DFT results

According to DFT (LDA), Ir2AuZn3 in P4/mmm, No. 123 has an electronic density of states near the Fermi level (within about 0.4 eV) of 0.406 states/eV per atom.
According to DFT-r2SCAN, Cu4AlGaS6 in Cm (-1.2% biaxial strain in the (001) plane) has an electronic density of states near the Fermi level (within about 0.4 eV) of 0.504 states/eV per atom, a strain energy of 2.603 meV atom⁻¹ and a mean in-plane stress σ_∥ (positive = tensile) of -1.907 GPa.
According to DFT-HSE06, Gd2Ir3Ga in R-3m, No. 166 has an electronic density of states near the Fermi level (within about 0.4 eV) of 0.411 states/eV per atom, a spin polarization near E_F of 7.57 % and a largest atomic spin magnetic moment of 7.118 Bohr magnetons.
At the TM level, La8AgAuAl2 in I4/mmm, No. 139 (strained +4.5% in shear between [100] and [001]) shows an electronic density of states near the Fermi level (within about 0.4 eV) of 1.025 states/eV per atom, a strain energy of 5.414 meV atom⁻¹ and a stress in shear of 1.303 GPa.